Calculated properties

When tris(acetylacetonato)rhodium adsorbed on a full inhibitor layer of aniline (bound by aniline → C6H6N* + ½ H2; 1.9 per nm²) on clean Ru(0001) (1.57 nm² cell, gas at 10 Pa) is calculated with transition-state theory on optB88-vdW//r2SCAN+rVV10 (remark: not checked against measurements; with estimated vibrations), the base-10 logarithm of the equilibrium fractional coverage of the intact adsorbate at 250 °C, without reactions is -4.5.
We ran transition-state theory on optB88-vdW//r2SCAN+rVV10 on Mo(CO)6 adsorbed on a full inhibitor layer of N,N-dimethylaniline (bound by PhNMe2 → C8H10N* + ½ H2; 2.2 per nm²) on TiN (100), bare (1.78 nm² cell, gas at 10 Pa) (remark: not checked against measurements; with estimated vibrations) and found that its base-10 logarithm of the equilibrium fractional coverage of the intact adsorbate at 250 °C, without reactions is -7.6.
When (cyclopentadienyl)tris(dimethylamido)hafnium adsorbed on α-cristobalite SiO2(101) with 4.9 Cl per nm² (1.63 nm² cell, gas at 10 Pa) is calculated with transition-state theory on optB88-vdW//r2SCAN+rVV10 (remark: not checked against measurements), the base-10 logarithm of the equilibrium fractional coverage of the intact adsorbate at 250 °C, without reactions is -7.2.
When H2 adsorbed on amorphous MoO3 with 4.1 OH per nm² (a model of molybdenum's native oxide), carrying the product of O-H* + Ru(tmm)(CO)3 → O-Ru(CO)3(tmm·H)* (1.46 nm² cell, gas at 10 Pa) is calculated with transition-state theory on optB88-vdW//r2SCAN+rVV10 (remark: not checked against measurements; one patch of a glass that a learned potential made), the base-10 logarithm of the equilibrium fractional coverage of the intact adsorbate at 250 °C, without reactions is -6.1.
We ran transition-state theory on r2SCAN+rVV10 on bis(cyclopentadienyl)dihydridomolybdenum adsorbed on amorphous Ta2O5 with 4.7 OH per nm² (1.27 nm² cell, gas at 10 Pa) (remark: not checked against measurements; one patch of a glass that a learned potential made; the slab has a lower form) and found that its base-10 logarithm of the equilibrium fractional coverage of the intact adsorbate at 250 °C, without reactions is -1.8.
We ran transition-state theory on r2SCAN+rVV10 on HfCl4 adsorbed on a full inhibitor layer of butanethiol (bound by BuSH → C4H9S* + H*; 3.6 per nm²), less one molecule per cell, on clean CoSi2(111) whose top three atomic planes are Si, Co and Si, in that order (1.10 nm² cell, gas at 10 Pa) (remark: not checked against measurements; with estimated vibrations) and found that its base-10 logarithm of the equilibrium fractional coverage of the intact adsorbate at 250 °C, without reactions is -7.2.
We ran transition-state theory on optB88-vdW//r2SCAN+rVV10 on tris(cyclopentadienyl)lanthanum adsorbed on a full inhibitor layer of aniline (bound by aniline → C6H6N* + ½ H2; 2.7 per nm²), less one molecule per cell, on bare W(110) (1.48 nm² cell, gas at 10 Pa) (remark: not checked against measurements; with estimated vibrations) and found that its base-10 logarithm of the equilibrium fractional coverage of the intact adsorbate at 250 °C, without reactions is 0.0.
We ran transition-state theory on r2SCAN+rVV10 on Mo(C6H6)2 adsorbed on clean Cu(111) (0.88 nm² cell, gas at 10 Pa) (remark: a structure isn't fully relaxed) and found that its base-10 logarithm of the equilibrium fractional coverage of the intact adsorbate at 250 °C, without reactions is -2.4.
When tricarbonyl(2,3-dimethylbutadiene)ruthenium adsorbed on a-HfO2 (F coverage: 6.7 nm⁻²) (1.19 nm² cell, gas at 10 Pa) is calculated with transition-state theory on r2SCAN+rVV10 (remark: not checked against measurements; one patch of a glass that a learned potential made; the slab has a lower form), the base-10 logarithm of the equilibrium fractional coverage of the intact adsorbate at 250 °C, without reactions is -4.1.
We ran transition-state theory on optB88-vdW//r2SCAN+rVV10 on MoO2Cl2 adsorbed on a full inhibitor layer of aniline (bound by aniline + OH* → C6H6N* + H2O; 3.3 per nm²), less one molecule per cell, on OH-terminated hexagonal La2O3(0001) at a coverage of 10.0 OH nm⁻² (1.20 nm² cell, gas at 10 Pa) (remark: not checked against measurements; the slab has a lower form; the surface has many forms, and lower ones may exist; with estimated vibrations) and found that its base-10 logarithm of the equilibrium fractional coverage of the intact adsorbate at 400 °C, without reactions is -2.9.
When H2 adsorbed on hydroxylated monoclinic ZrO2(-111), with 4.5 bridging OH per nm², carrying the product of O-H* + Mo(NMe2)4 → O-Mo(NMe2)3* + HNMe2 (1.33 nm² cell, gas at 10 Pa) is calculated with transition-state theory on ωB97M-V//r2SCAN+rVV10 (remark: not checked against measurements; a bond of the adsorbed molecule is much longer than in the gas; includes a rearrangement of the surface; the precursor's own reaction is doubtful), the base-10 logarithm of the equilibrium fractional coverage of the intact adsorbate at 250 °C, without reactions is -11.7.
When MoO2Cl2 adsorbed on a full inhibitor layer of acetic acid (bound by AcOH → C2H3O2* + ½ H2; 7.2 per nm²) on bare Pt(111) (1.67 nm² cell, gas at 10 Pa) is calculated with transition-state theory on optB88-vdW//r2SCAN+rVV10 (remark: not checked against measurements; with estimated vibrations), the base-10 logarithm of the equilibrium fractional coverage of the intact adsorbate at 400 °C, without reactions is -8.6.